Calculated properties

When HgSnBi$_{2}$ [No. 131] is calculated with r²SCAN, the formation energy from the elements is 0.21 eV atom⁻¹.

We ran r²SCAN on SiGe [R3m] and found that its average volume per atom is 21.3 Å^3/atom.

When MoCu$_{5}$ [No. 189] (lattice fixed to that of MoPd$_{5}$) is calculated with SevenNet-l3i5 (machine-learned potential), the bulk modulus K is 51 GPa.

When MgMnSe$_{2}$ [No. 115] (biaxially strained by +2% in the (001) plane) is calculated with PBEsol+DMFT, the maximum dynamically screened moment of a d shell in the paramagnetic state is 4.809 μB and the maximum instantaneous local moment of a d shell is 4.829 μB.

We ran r²SCAN on Ca$_{2}$GdIn$_{9}$ [No. 139] and found that its average volume per atom is 25.3 Å^3/atom.

We ran HSE on TaNb$_{2}$Mo$_{2}$W$_{6}$ [No. 8] (biaxially strained by -2% in the (100) plane) and found that its average volume per atom is 15.8 Å^3/atom.

We ran HSE on Sb$_{4}$MnSe$_{8}$ [No. 166] (biaxially strained by +2.4% in the (0001) plane, cell otherwise fixed) (remark: doubtful: the run may have ended in a false, metastable or unconverged electronic or spin state) and found that its largest single-site spin moment (m$_{max}$) is 4.347 μB.

We ran PET-OMat-S (machine-learned potential) on Mg$_{3}$Cd$_{3}$S$_{4}$Se$_{2}$ [No. 156] (biaxially strained by +3% in the (0001) plane, cell otherwise fixed) and found that its ΔE vs. the undeformed cell is 15.87 meV per atom and its direction-averaged in-plane stress σ$_{ip}$ (positive for tension) is 3.077 GPa.

When α-tantalum hemicarbide (biaxially strained by -4.5% in the (10$\bar{1}$0) plane, cell otherwise fixed) is calculated with SCAN, the near-Fermi-level density of states (DOS, window half-width ≈ 0.2 eV) is 0.222 states/eV per atom.

When Sr$_{2}$CuF$_{8}$ [No. 12] (lattice fixed to that of Ca$_{2}$CuF$_{8}$) is calculated with r²SCAN, the largest single-site spin moment (m$_{max}$) is 0.602 μB.

We ran GGA-PBEsol on SmAgPb [P63mc] (+0.75% shear strain between [1-100] and [0001]) and found that its largest single-site spin moment (m$_{max}$) is 5.630 μB and its σ$_{shear}$ is 0.237 GPa.

When SrPdF$_{6}$ [No. 166] is calculated with GLLB-SC, the computed E$_{g}$ is 3.59 eV.

We ran HSE on V$_{2}$WFe [No. 225] and found that its min. optical phonon freq. at Γ (imag. as negative) is 239.4 cm^-1.

We ran PET-OMAD-S (machine-learned potential) on ordered Sr$_{2}$Mg$_{0.5}$Zn$_{0.5}$Sb$_{2}$ [No. 8] (biaxially strained by +0.75% in the (001) plane) and found that its ΔE vs. the undeformed cell is 0.670 meV per atom and its direction-averaged in-plane stress σ$_{ip}$ (positive for tension) is 0.449 GPa.

When AlB2-type tantalum diboride (lattice fixed to that of MoB$_{2}$) is calculated with r²SCAN, the nearest-neighbor distance averaged over all atoms is 1.966 Å and the ⟨d⟩ from the Ta site to its 12 NNs is 2.409 Å.

When FeSn2 [Fddd] is calculated with SevenNet-0 (machine-learned potential), the min. optical phonon freq. at Γ (imag. as negative) is -92.68 cm^-1.

We ran SevenNet-0 (machine-learned potential) on YMnCuAs$_{2}$ [No. 119] (remark: not the ground state; without LO-TO splitting) and found that its ω$_{max}$(Γ) is 209 cm^-1.

When C$_{2}$H$_{8}$CdI$_{2}$N$_{4}$O$_{2}$ [No. 14] is calculated with HSE06+D3, the computed min. direct gap is 4.100 eV.

When HfTi$_{2}$VO$_{8}$ [No. 21] (biaxially strained by -0.8% in the (100) plane) is calculated with HSE, the largest single-site spin moment (m$_{max}$) is 0.950 μB.

When AuCu2Ag [I-4m2] is calculated with GGA-PBEsol, the near-Fermi-level density of states (DOS, window half-width ≈ 0.2 eV) is 0.277 states/eV per atom, the Fermi velocity averaged over the Fermi surface is 11.38 10⁵ m/s, the arithmetic mean of the Voigt and Reuss shear moduli is 26.13 GPa, the Young's modulus (Voigt–Reuss–Hill average) is 74.22 GPa, the stiffness matrix element C11 is 166.9 GPa and the stiffness matrix element C12 is 161.7 GPa.

When Nb$_{2}$CoIrNi$_{8}$ [No. 115] (-0.8% uniaxial deformation along [100]) is calculated with GGA-PBEsol, the average volume per atom is 11.7 Å^3/atom.

When Sc$_{4}$SbTe$_{3}$ [No. 47] is calculated with HSE (remark: doubtful: it includes the strain energy of another functional's geometry), the energy per atom referenced to the I4/mmm atomic arrangement is 2.895 meV per atom.

We ran rev-vdW-DF2 on Bi$_{3}$SbSe$_{2}$Te$_{4}$ [No. 6] and found that its lowest photon energy hν with α ≥ 10 μm⁻¹ is 1.052 eV, its optical reflectance for 589 nm light is 70.25 %, its index of refraction n for 589 nm light is 5.254, its index of refraction n for 193 nm light is 1.521 and its optical constant k at λ = 193 nm is 0.994.

We ran EAM (force field) on Co$_{3}$Pt$_{4}$Cu$_{5}$ [No. 156] (+1.5% uniaxial deformation along [11$\bar{2}$0]) and found that its ΔE vs. the undeformed cell is 1.036 meV per atom and its uniaxial stress (tension positive) is 1.693 GPa.

When Au$_{2}$NiSn [No. 123] is calculated with MACE-MPA-0 (machine-learned potential), the min. optical phonon freq. at Γ (imag. as negative) is 45.91 cm^-1.

When IrCo3Si8 [Cmmm] is calculated with SevenNet-0 (machine-learned potential), the bulk modulus K is 162 GPa.

When TiNb2AlC2 [P63/mmc] (on the lattice of TiMo2AlC2) is calculated with r²SCAN, the stiffness matrix element C33 is 454.4 GPa, the stiffness matrix element C44 is 194.5 GPa, the Poisson's ratio (Hill) is 0.237, the polycrystalline longitudinal elastic wave velocity v$_{l}$ is 8.871 km s⁻¹, the polycrystalline transverse sound velocity is 5.205 km s⁻¹ and the θ$_{D}$ from the mean sound velocity is 748.9 K.

We ran MACE-MPA-0 (machine-learned potential) on MnCoB$_{2}$ [No. 26] (pressure: 6 GPa) and found that its bulk modulus K is 260 GPa.

When IrS$_{2}$ (iridium disulfide) [No. 166] is calculated with rev-vdW-DF2, the Fermi velocity averaged over the Fermi surface is 2.754 10⁵ m/s.

When ordered Zr$_{0.5}$Ti$_{0.5}$FeIrGa [No. 82] is calculated with GGA-PBEsol, the near-Fermi-level density of states (DOS, window half-width ≈ 0.4 eV) is 0.509 states/eV per atom and the energy per atom referenced to the P$\bar{4}$m2-ordered phase with 100% unlike pairs is 98.46 meV per atom.

We ran rev-vdW-DF2 on Sn$_{2}$TaSe$_{4}$Te$_{2}$ [No. 156] and found that its near-Fermi-level density of states (DOS, window half-width ≈ 0.2 eV) is 0.582 states/eV per atom.

When Y$_{3}$Si [No. 221] is calculated with r²SCAN, the near-Fermi-level density of states (DOS, window half-width ≈ 0.4 eV) is 1.145 states/eV per atom.